First-principles data

crystal, case, method, volume per cation site (at the transition state) [Å³], calculated band gap (at the transition state) [eV]
polar o-Hf0.5Zr0.5O2 with 6.25% of the cations replaced by Y and 1.56% of the O sites left vacant as compensation, "(001) film at -3% biaxial strain, one quasi-random Hf15Zr15Y2O63 cell, uniform polarization reversal through the tetragonal structure", r2SCAN+rVV10, 32.44, 4.1